## α-cristobalite SiO2(101) surface with 4.9 single silanol groups per nm², band of the O-H stretch of OH bonded to Hf (the 2nd highest in wavenumber of 3 such; one mode per cell) at the reacting site before the step Hf-O-H* + Hf(NMe2)4 → Hf-O-Hf(NMe2)3* + HNMe2 (earlier: HfCl4 binds at O-H and loses Cl as HCl, then H2O replaces the grafted group's Cl with OH, releasing HCl (three times)), slab model with a cell area of 1.6 nm²
PBEsol results
remark: not checked against measurements
surface-normal component of the infrared intensity per cell: 1.2 km/mol